First-principles data

Task: estimate the transition-state theory on optB88-vdW//r2SCAN+rVV10 result for the reaction C5H4N* + H2 → pyridine + H* at a full inhibitor layer of pyridine (bound by pyridine → C5H4N* + ½ H2; 4.7 per nm²) on bare copper(111) (surface cell area 1.48 nm², p = 10 Pa) (remark: r2SCAN+rVV10 missed its lab check on layers' densities and losses).
Answer: log10(k_rev/s⁻¹) at 250 °C -0.4, Arrhenius desorption energy E_des of the gaseous product, T = 250 °C 0.60 eV, log10 of the desorption rate constant of the gaseous product in s⁻¹ at 250 °C 11.5 and log10 γ (γ = reaction probability per collision) at 250 °C -10.8

Q: What does transition-state theory on ωB97M-V//r2SCAN+rVV10 give for the reaction O-H* + MoO2Cl2 → O-MoO2Cl* + HCl at a full inhibitor layer of CF3COOH (bound by CF3COOH + OH* → C2O2F3* + H2O; 3.6 per nm²) on a-Al2O3 with a surface OH coverage of 7.2 per nm² (surface cell area 1.11 nm², p = 10 Pa) (remark: not checked against measurements; an unconfirmed saddle; one patch of a glass that a learned potential made; other bonds change too; the slab has a lower form; with estimated vibrations)?
A: The log10(k_rev/s⁻¹) at 400 °C is 7.0.

Q: What does transition-state theory on optB88-vdW//r2SCAN+rVV10 give for the reaction HfCp(NMe2)3 → C11H22HfN3* + H* (by C-H scission; HfCp(NMe2)3 = (cyclopentadienyl)tris(dimethylamido)hafnium) at a full inhibitor layer of trimethylamine (bound by NMe3 → C3H8N* + ½ H2; 3.4 per nm²) on bare tungsten(110) (surface cell area 1.48 nm², p = 10 Pa) (remark: not checked against measurements; a product has no bond to the surface, and might desorb; the inhibitors move aside, over an unknown barrier; with estimated vibrations)?
A: The log10(k_rev/s⁻¹) at 250 °C is 9.3.

Task: estimate the transition-state theory on ωB97M-V//r2SCAN+rVV10 result for the reaction O-H* + Hf(OtBu)4 → O-Hf(OtBu)3* + tBuOH (Hf(OtBu)4 = tetrakis(tert-butoxo)hafnium) on hydroxylated ZrO2(-111) in the monoclinic phase, with 4.5 bridging OH/nm² (surface cell area 1.33 nm², p = 10 Pa) (remark: r2SCAN+rVV10 missed its lab check on sticking probabilities).
Answer: log10(k_rev/s⁻¹) at 250 °C 12.8 and log10 γ (γ = reaction probability per collision) at 250 °C 0.0

Q: What does transition-state theory on rev-vdW-DF2//r2SCAN+rVV10 give for the reaction O-H* + Ru(acac)3 → O-Ru(acac)2* + Hacac (Ru(acac)3 = tris(acetylacetonato)ruthenium) at a full inhibitor layer of (dimethylamino)trimethylsilane (bound by SiMe3(NMe2) + H* → SiC3H9* + C2H7N; 2.8 per nm²), less one molecule per cell, on a-SiO2 with a surface OH coverage of 4.1 per nm² (surface cell area 1.45 nm², p = 10 Pa) (remark: not checked against measurements; from a constrained structure, not a true saddle; one patch of a glass that a learned potential made; the slab has a lower form; the top may be a constrained point on the way into the layer; with estimated vibrations)?
A: The log10(k_rev/s⁻¹) at 250 °C is 4.3 and the log10 γ (γ = reaction probability per collision) at 250 °C is -22.1.

Task: estimate the transition-state theory on r2SCAN+rVV10 result for the reaction [C5H7O2]* + WCl5 → Cl* + [C5H7O2]WCl4* at a full inhibitor layer of acetylacetone (enol) (bound by Hacac → C5H7O2* + ½ H2; 3.4 per nm²) on bare TiN(100) slab (surface cell area 1.78 nm², p = 10 Pa) (remark: not checked against measurements; each molecule is taken to wait as the bound ion; other bonds change too; with estimated vibrations).
Answer: log10(k_rev/s⁻¹) at 400 °C 1.5

Task: estimate the transition-state theory on r2SCAN+rVV10 result for the reaction MoCl5 → MoCl4* + Cl* at a full inhibitor layer of CF3COOH (bound by CF3COOH → C2OF3* + O* + ½ H2; 3.9 per nm²) on bare molybdenum(110) (surface cell area 1.54 nm², p = 10 Pa) (remark: not checked against measurements; a product has no bond to the surface, and might desorb; from a constrained structure, not a true saddle; the inhibitors move aside, over an unknown barrier; with estimated vibrations).
Answer: log10(k_rev/s⁻¹) at 400 °C 5.7

Task: estimate the transition-state theory on r2SCAN+rVV10 result for the reaction HfCp2Me2 → Hf(C5H5)Me2* + C5H5* (HfCp2Me2 = bis(cyclopentadienyl)dimethylhafnium) on bare Ru(0001) (1.01 nm² cell, gas at 10 Pa) (remark: this method missed its lab check on sticking probabilities; a higher saddle may lie on the way).
Answer: log10(k_rev/s⁻¹) at 250 °C -1.7 and log10 γ (γ = reaction probability per collision) at 250 °C 0.0